crystal; symmetry; case; theory; remark; result
unpassivated, adsorbate-free p(2x2) Ge(100) with asymmetric surface dimers; -; reaction SnCl4 → SnCl3* + Cl*, 10 Pa gas pressure, 1.28 nm² cell; transition-state theory on rev-vdW-DF2//r2SCAN+rVV10; "this method missed its lab check on sticking probabilities; a lower path may exist; an upper limit; no saddle was found; with estimated vibrations"; "log10 of the net rate per site in s⁻¹, ignoring competing reactions (150 °C) 4.2; log10 of the net rate per site in s⁻¹, ignoring competing reactions (250 °C) 4.2; log10 of the net rate per site in s⁻¹, ignoring competing reactions (350 °C) 4.1; log10 of the net rate per site in s⁻¹, ignoring competing reactions (450 °C) 4.0"
an adlayer of atomic I on Co/Si-terminated CoSi2(110); -; 1.21 nm² cell; harmonic free energies on rev-vdW-DF2; "not checked against measurements; rough, and ignores reactions; a lower bound, as no denser layer was counted"; "equilibrium coverage (200 °C, under 10 Pa of I2) 7.4 per nm²; equilibrium coverage (300 °C, under 10 Pa of I2) 7.4 per nm²"
H atom loss from gaseous HOCH2CH2OH to form HOCH2CH2O; -; parent molecule: ethylene glycol; CCSD(T)//ωB97X-D3(BJ); not checked against measurements; bond dissociation energy at 0 K 4.48 eV
CH3CH* → CH3* + CH* on Co(0001); -; -; rev-vdW-DF2; not checked against measurements; reaction energy (each species adsorbed separately) -0.15 eV
gaseous Mo(C6H6)(CO)3; -; name: (benzene)tricarbonylmolybdenum; ωB97X-D3(BJ); -; "Hirshfeld charge on the Mo atom 0.24 e; Hirshfeld charge on the benzene ligand 0.14 e; Hirshfeld charge on each carbonyl ligand -0.13 e"
amorphous InGaZnO4 with a low mass density of 5.24 g cm⁻³; -; "O atom (bonded to 2 In, 1 Ga and 1 Zn; 3.88 Å from the defect) at interstitial H (charge +1; as a hydroxyl; nearest metals In at 2.4 Å, In at 2.6 Å, Ga at 2.9 Å, Ga at 3.0 Å and Zn at 3.2 Å)"; HSE06 on r2SCAN geometries; "such values missed their lab check; a learned potential made the glass"; quadrupole coupling C_Q of ¹⁷O -2.15 MHz
monoclinic HfO2; P21/c; interstitial Ta, charge +2, spin 1/2, about C1 symmetry, nucleus: Ta with 7 O at 2.07 to 2.39 Å and 2 Hf at 2.54 to 2.76 Å, part of the defect and with the most spin; DD-PBE0 on HSE06 geometries; "transition-metal guests' couplings missed their lab check; much of the isotropic part may be the PAW potential's error; the PAW potential made test molecules' isotropic parts too large; the orbital term is left out, and may be large; the isotropic part lacks core polarization"; isotropic ¹⁸¹Ta hyperfine coupling a 153 MHz
the gas-phase dissociative electron attachment e⁻ + dmbd → CH3C(CH2)CCH2 + CH3⁻; -; parent molecule: 2,3-dimethyl-1,3-butadiene; r2SCAN-D4//ωB97X-D3(BJ); not checked against measurements; thermochemical threshold energy at 0 K 3.55 eV
quartz (SiO2); P3221, No. 154; C_{Si}-C_{O} pair, charge -1, spin 1/2, about C1 symmetry, nucleus: C with 3 O at 1.39 to 1.42 Å and 1 C at 1.50 Å, part of the defect, 1.5 Å from the atom with the most spin; r2SCAN on HSE06 geometries; "this charge is never the stable one; in a test radical the isotropic part was over 25% off the all-electron value"; "isotropic ¹³C hyperfine coupling a -28.9 MHz; axial ¹³C hyperfine coupling b (A∥ = a + 2b) 1.63 MHz"
Mg and Sn co-doped wurtzite GaN (8.33% and 8.33% of cation sites, respectively); -; fully relaxed Ga40Mg4Sn4N48 supercell, one special quasi-random structure; PBEsol; not checked against measurements; longitudinal sound speed along c at open circuit 7.59 km/s
N_O in amorphous In-Ga-Zn-O (In:Ga:Zn = 2:1:2); -; original O-site coordination: 1 Zn + 3 In at 1.96, 2.10, 2.18 and 2.33 Å, respectively; HISS; "a learned potential made the glass; not checked against measurements, and a related check on crystals missed; one site in one model; may include the glass's own relaxation; includes a lasting rearrangement of the glass"; "transition level below conduction band (+1/-1) 0.70 eV; transition level above valence band (+1/-1) 2.59 eV"
Al2O3 (amorphous); -; reaction Al-O + H2S → Al-SH + H-O of one molecule with one Al-O bond, lowest value found among bonds of this type; PBE0-D3(BJ) on r2SCAN+rVV10 geometries; "the same calculation in r2SCAN+rVV10 missed its lab check on reaction energies; a learned potential made the glass; the search is unsure in glasses with a metal; the attacked bond doesn't fully break"; reaction energy (from the free gas and the empty glass, negative if favourable) -0.20 eV